Computed values

Q: What does HSE06 hybrid DFT give for C at an interstitial site (C_i) in ordered Hf0.5Zr0.5O2 in P-1 (an ordered alloy)?
A: The nearest-neighbor C-O distance (charge state +4) is 1.28 Å, the nearest-neighbor C-O distance (charge state +2) is 1.31 Å, the nearest-neighbor C-O distance (charge state +1) is 1.40 Å and the nearest-neighbor C-O distance (charge state 0) is 1.45 Å.

Task: estimate the HSE06 hybrid DFT result for C on Hf's site in monoclinic HfO2 in P21/c (remark: this charge state isn't settled).
Answer: nearest-neighbor C-O distance (charge state 0) 1.27 Å, magnitude of the C displacement from its lattice site for defect charge 0 1.29 Å, nearest-neighbor C-O distance (charge state -2) 1.29 Å, magnitude of the C displacement from its lattice site for defect charge -2 1.74 Å, nearest-neighbor C-O distance (charge state -4) 1.45 Å and magnitude of the C displacement from its lattice site for defect charge -4 2.27 Å

Q: What does r2SCAN meta-GGA give for C at an interstitial site (C_i) in cassiterite (stannic oxide)?
A: The nearest-neighbor C-O distance (charge state +4) is 1.30 Å and the nearest-neighbor C-O distance (charge state +2) is 1.41 Å.

Q: What does r2SCAN meta-GGA give for a C substitutional on O (CO) in cuprite (copper(I) oxide)?
A: The nearest-neighbor C-O distance (charge state +2) is 1.28 Å, the magnitude of the C displacement from its lattice site for defect charge +2 is 0.66 Å, the nearest-neighbor C-O distance (charge state +1) is 1.30 Å, the magnitude of the C displacement from its lattice site for defect charge +1 is 0.60 Å, the nearest-neighbor C-Cu distance (charge state -1) is 1.81 Å and the magnitude of the C displacement from its lattice site for defect charge -1 is 0.33 Å.

Task: estimate the r2SCAN meta-GGA result for a C substitutional on Y (CY) in cubic yttria (on the 24d site with 6 O neighbours at a mean 2.28 Å).
Answer: nearest-neighbor C-O distance (charge state +1) 1.28 Å, magnitude of the C displacement from its lattice site for defect charge +1 1.22 Å, nearest-neighbor C-O distance (charge state -1) 1.30 Å, magnitude of the C displacement from its lattice site for defect charge -1 1.75 Å, nearest-neighbor C-O distance (charge state -2) 1.39 Å and magnitude of the C displacement from its lattice site for defect charge -2 1.92 Å

Task: estimate the HSE06 hybrid DFT result for C on O's site in WO3 in P21/c (on the 4e site with 2 W neighbours at a mean 1.97 Å) (remark: this charge state isn't settled).
Answer: nearest-neighbor C-O distance (charge state +6) 1.27 Å, magnitude of the C displacement from its lattice site for defect charge +6 2.50 Å, nearest-neighbor C-O distance (charge state +5) 1.27 Å and magnitude of the C displacement from its lattice site for defect charge +5 2.50 Å

Task: estimate the HSE06 hybrid DFT result for C on O's site in hexagonal La2O3 in P-3m1 (on the 1a site with 6 La + 6 O neighbours at a mean 2.94 Å).
Answer: nearest-neighbor C-O distance (charge state +6) 1.28 Å, magnitude of the C displacement from its lattice site for defect charge +6 0.79 Å, nearest-neighbor C-O distance (charge state +4) 1.30 Å, magnitude of the C displacement from its lattice site for defect charge +4 0.39 Å, nearest-neighbor C-O distance (charge state +2) 1.32 Å and magnitude of the C displacement from its lattice site for defect charge +2 0.04 Å

Q: What does DD-RSH-CAM give for C at an interstitial site (C_i) in α-quartz germania?
A: The nearest-neighbor C-O distance (charge state +4) is 1.25 Å, the nearest-neighbor C-O distance (charge state +2) is 1.09 Å and the nearest-neighbor C-O distance (charge state 0) is 1.18 Å.

Task: estimate the HSE06 hybrid DFT result for a C substitutional on O (CO) in α-aluminum oxide.
Answer: nearest-neighbor C-O distance (charge state +4) 1.31 Å, magnitude of the C displacement from its lattice site for defect charge +4 1.39 Å, nearest-neighbor C-Al distance (charge state 0) 1.94 Å, magnitude of the C displacement from its lattice site for defect charge 0 0.10 Å, nearest-neighbor C-Al distance (charge state -2) 1.82 Å and magnitude of the C displacement from its lattice site for defect charge -2 0.01 Å

Q: What does r2SCAN meta-GGA give for a C substitutional on Ce (CCe) in ceria (cerium dioxide) in Fm-3m?
A: The nearest-neighbor C-O distance (charge state +4) is 1.28 Å, the magnitude of the C displacement from its lattice site for defect charge +4 is 1.34 Å, the nearest-neighbor C-O distance (charge state 0) is 1.28 Å and the magnitude of the C displacement from its lattice site for defect charge 0 is 1.36 Å.

Task: estimate the HSE06 hybrid DFT result for a C substitutional on O (CO) in monoclinic zirconium dioxide in P2_1/c (on the 4e site with 3 Zr + 1 O neighbours at a mean 2.21 Å) (remark: this charge state isn't settled).
Answer: nearest-neighbor C-O distance (charge state +6) 1.26 Å, magnitude of the C displacement from its lattice site for defect charge +6 2.13 Å, nearest-neighbor C-O distance (charge state +4) 1.30 Å, magnitude of the C displacement from its lattice site for defect charge +4 1.19 Å, nearest-neighbor C-O distance (charge state +3) 1.37 Å and magnitude of the C displacement from its lattice site for defect charge +3 1.04 Å

Task: estimate the r2SCAN meta-GGA result for a C substitutional on Te (CTe) in α-tellurium dioxide in P4_12_12 (remark: this charge state isn't settled).
Answer: nearest-neighbor C-O distance (charge state +2) 1.25 Å, magnitude of the C displacement from its lattice site for defect charge +2 0.57 Å, nearest-neighbor C-O distance (charge state 0) 1.25 Å, magnitude of the C displacement from its lattice site for defect charge 0 1.31 Å, nearest-neighbor C-O distance (charge state -2) 1.24 Å and magnitude of the C displacement from its lattice site for defect charge -2 1.25 Å

Q: What does r2SCAN meta-GGA give for a C substitutional on Nb (CNb) in zeta-niobium(V) oxide?
A: The nearest-neighbor C-O distance (charge state +3) is 1.29 Å, the magnitude of the C displacement from its lattice site for defect charge +3 is 1.53 Å, the nearest-neighbor C-O distance (charge state -1) is 1.25 Å and the magnitude of the C displacement from its lattice site for defect charge -1 is 1.13 Å.

Task: estimate the r2SCAN meta-GGA result for a C substitutional on Mg (CMg) in magnesium aluminum oxide spinel.
Answer: nearest-neighbor C-O distance (charge state -2) 1.30 Å and magnitude of the C displacement from its lattice site for defect charge -2 1.71 Å

Q: What does HSE06 hybrid DFT give for a C substitutional on Ga (CGa) in alpha-gallium(III) oxide in R-3c?
A: The nearest-neighbor C-O distance (charge state +1) is 1.29 Å and the magnitude of the C displacement from its lattice site for defect charge +1 is 0.82 Å.

Q: What does r2SCAN meta-GGA give for C at an interstitial site (C_i) in tetragonal perovskite BTO (remark: the perfect host is probably unstable at 0 K)?
A: The nearest-neighbor C-O distance (charge state +4) is 1.29 Å, the nearest-neighbor C-O distance (charge state +2) is 1.37 Å, the nearest-neighbor C-O distance (charge state 0) is 1.25 Å, the nearest-neighbor C-O distance (charge state -1) is 1.30 Å and the nearest-neighbor C-O distance (charge state -2) is 1.32 Å.

Q: What does HSE06 hybrid DFT give for C at an interstitial site (C_i) in B-tantala?
A: The nearest-neighbor C-O distance (charge state +4) is 1.27 Å, the nearest-neighbor C-O distance (charge state 0) is 1.24 Å and the nearest-neighbor C-O distance (charge state -2) is 1.48 Å.

Q: What does r2SCAN meta-GGA give for interstitial C in ferroelectric LiNbO3 in R3c (remark: this charge state isn't settled)?
A: The nearest-neighbor C-O distance (charge state +4) is 1.28 Å, the nearest-neighbor C-O distance (charge state +3) is 1.30 Å, the nearest-neighbor C-O distance (charge state +2) is 1.42 Å and the nearest-neighbor C-O distance (charge state 0) is 1.38 Å.

Q: What does r2SCAN meta-GGA give for C at an interstitial site (C_i) in low quartz (silicon dioxide)?
A: The nearest-neighbor C-O distance (charge state +4) is 1.29 Å, the nearest-neighbor C-O distance (charge state +2) is 1.12 Å, the nearest-neighbor C-O distance (charge state 0) is 1.23 Å, the nearest-neighbor C-O distance (charge state -1) is 1.33 Å and the nearest-neighbor C-O distance (charge state -2) is 1.43 Å.

Task: estimate the DD-RSH-CAM result for C at an interstitial site (C_i) in rock salt magnesia (remark: this charge state isn't settled).
Answer: nearest-neighbor C-O distance (charge state +4) 1.38 Å, nearest-neighbor C-O distance (charge state +1) 1.18 Å, nearest-neighbor C-O distance (charge state 0) 1.27 Å, nearest-neighbor C-O distance (charge state -1) 1.37 Å and nearest-neighbor C-O distance (charge state -2) 1.50 Å

Task: estimate the r2SCAN meta-GGA result for a C substitutional on Si (CSi) in hafnon (hafnium orthosilicate) (remark: this charge state isn't settled).
Answer: nearest-neighbor C-O distance (charge state +2) 1.26 Å, magnitude of the C displacement from its lattice site for defect charge +2 0.53 Å, nearest-neighbor C-O distance (charge state +1) 1.29 Å and magnitude of the C displacement from its lattice site for defect charge +1 0.57 Å

Q: What does DD-RSH-CAM give for a C substitutional on O (CO) in tetragonal perovskite PTO (on the 2c site with 2 Ti neighbours at a mean 1.97 Å)?
A: The nearest-neighbor C-O distance (charge state +4) is 1.26 Å, the magnitude of the C displacement from its lattice site for defect charge +4 is 0.83 Å, the nearest-neighbor C-Ti distance (charge state -2) is 1.98 Å and the magnitude of the C displacement from its lattice site for defect charge -2 is 0.16 Å.

Q: What does DD-RSH-CAM give for a C substitutional on O (CO) in anatase (titania) (remark: this charge state isn't settled)?
A: The nearest-neighbor C-O distance (charge state +6) is 1.25 Å, the magnitude of the C displacement from its lattice site for defect charge +6 is 2.29 Å, the nearest-neighbor C-Ti distance (charge state -2) is 1.89 Å and the magnitude of the C displacement from its lattice site for defect charge -2 is 0.08 Å.